a free-standing (011) film of 12 cation layers cut from polar orthorhombic (Pca21) Hf0.5Zr0.5O2, polar axis c, Hf and Zr in alternate planes, bare / r²SCAN+rVV10 (remark: not checked against measurements; it may have no barrier to the lower form; only metastable) / mean cation Bader charge in cation layer 7 (counted from the polarization's positive face): 2.67 e / mean cation Bader charge in cation layer 8 (counted from the polarization's positive face): 2.67 e / mean cation Bader charge in cation layer 9 (counted from the polarization's positive face): 2.67 e / mean cation Bader charge in cation layer 10 (counted from the polarization's positive face): 2.67 e / mean cation Bader charge in cation layer 11 (counted from the polarization's positive face): 2.65 e / mean cation Bader charge in cation layer 12 (counted from the polarization's positive face): 2.61 e
slab model of the orthorhombic Pca21 ZrO2 (101) surface (free-standing, 8 cation layers), bulk P along [001], HF surface density of 1 per 37 Å² on each of the two faces / r²SCAN+rVV10 (remark: not checked against measurements; it may have no barrier to the lower form; only metastable) / mean cation Bader charge in cation layer 7 (counted from the polarization's positive face): 2.68 e / mean cation Bader charge in cation layer 8 (counted from the polarization's positive face): 2.67 e